Simulation summary

[r²SCAN+rVV10 with HSE06 band edges] La2MgZnTe5 in Cmc2_1, #36, Al incorporated on the Mg sublattice (remark: further charges may be stable): number of unpaired spins in charge state +1 = 0.00, number of unpaired spins in charge state 0 = 1
[r²SCAN with HSE06 band edges] Li5ReO6 in C2/m, #12, Li vacancy, 4h position, fractional coordinates 0, 0.17, 0.5: number of unpaired spins in charge state +1 = 0.00, number of unpaired spins in charge state 0 = 1, number of unpaired spins in charge state -1 = 0.00